* BaCuAs [P63/mmc], r2SCAN structure: LAK + Boltzmann transport with a constant mean free path (remark: the same calculation in r2SCAN missed its lab check; without dispersion, so weakly bound layers or chains may lie too far apart; its Fermi surface is small, so slight doping could change this greatly; it has a gap, or nearly one, in some functional, so may be no metal; the mean Hall coefficient's sign depends on the scattering that is assumed; so anisotropic that a polycrystal's value can lie far from the mean) low-field Hall coefficient R$_0$ for H ∥ a at T = 295 K -228 ×10⁻¹⁰ m³/C, ordinary weak-field Hall coefficient at 295 K with the field along the c axis (negative for electron-like carriers) 231 ×10⁻¹⁰ m³/C, ordinary Hall effect (OHE) coefficient averaged over orientations at 295 K (weak field, negative for electrons) -75.1 ×10⁻¹⁰ m³/C
* polar o-ZrO$_2$ with 18.8% of the cations replaced by Lu and 4.69% of the O sites left vacant as compensation, no applied stress, one quasirandom Zr$_{26}$Lu$_6$O$_{61}$ supercell, single-domain homogeneous reversal by way of the T phase (P4_2/nmc): HSE06 on r2SCAN+rVV10 geometries (remark: not checked against measurements; the polar phase is strongly distorted; the reversed state isn't stable) energy barrier to the tetragonal phase 3.8 meV per formula unit
* N on O's site in amorphous In-Ga-Zn oxide (In:Ga:Zn = 1:2:1), mean over sites, Fermi level at the conduction band minimum, against ½N2 and ½O2: HISS (remark: a learned potential made the glass; not checked against measurements, and a related check on crystals missed; a single hole may be bound too weakly) formation energy of the defect in the 0 charge state 4.69 eV
* (001)-oriented monoclinic HfO$_2$ on amorphous SiO$_2$, O atom (bonded to 2 Si at 1.62 to 1.64 Å with an angle of 135°; 5.5 Å from the defect's centre; 3.7 Å into the amorphous SiO2 from the interface) at an O vacancy (charge -1; spin moment 1 μB; 0.5 Å into the monoclinic HfO2 from the interface) in a stack: PBEsol ΔSCF on HSE06 geometries (remark: atoms' shifts narrowly missed their lab check; one small model of the interface; the mean of any spin-split line) defect-induced shift in the O 1s binding energy of the same atom -0.52 eV
* methyl-functionalized amorphous SiO$_2$ (model of SiOCH) with 2.8 Si-CH$_3$/nm² and 1.4 OH/nm², H2 adsorbed on a full inhibitor layer of HCOOH (bound by HCOOH + OH* → CHO2* + H2O; 1.4 per nm²), 1.45 nm² periodic slab, gas held at 10 Pa: transition-state theory on optB88-vdW//r2SCAN+rVV10 (remark: r2SCAN+rVV10 missed its lab check on layers' densities and losses; one patch of a glass that a learned potential made; the slab may have a lower form) log10 of the equilibrium fractional coverage by the intact molecule at 250 °C, ignoring reactions -6.5
* the gas-phase reaction HCOOH → CO2 + H2: r2SCAN+rVV10//PBE0-D3(BJ) (remark: the same calculation in ωB97M-V missed its lab check on main-group barriers) one-step enthalpy of activation, 298 K 261.3 kJ/mol
* the reaction CH3CH2C* → CH3CHC* + H* on Si-terminated C49-TiSi2(021) (axes a < c < b): harmonic transition-state theory on rev-vdW-DF2 (remark: this method missed its lab check on barriers) 200 °C forward rate constant, log10(k/s⁻¹) 2.7, 300 °C forward rate constant, log10(k/s⁻¹) 4.4, 400 °C forward rate constant, log10(k/s⁻¹) 5.6, log10 of the reverse rate constant in s⁻¹ at 300 °C, per site at unit coverages 6.4
* W [Im-3m], I migration by the interstitial mechanism, under 1 bar of I2, as if the solution stayed dilute and no compound formed: RPBE + harmonic transition-state theory on rescaled r2SCAN geometries and vibrations (remark: not checked against measurements; the small cell strains the interstitial, raising its energy; the small cell strains the saddle, raising its energy) base-10 logarithm of the permeability in atoms per meter per second at 100 °C -179.6, base-10 logarithm of the permeability in atoms per meter per second at 400 °C -92.0, base-10 logarithm of the permeability in atoms per meter per second at 800 °C -51.3